DFT results

formula, system, method, "nearest-neighbour distance d_NN of Ru (neighbour: Zn), charge +2 [Å]", "nearest-neighbour distance d_NN of Ru (neighbour: Zn), charge +1 [Å]", "nearest-neighbour distance d_NN of Ru (neighbour: Zn), charge 0 [Å]"
cubic zinc selenide, ruthenium interstitial defect, r²SCAN, 2.67, 2.60, 2.55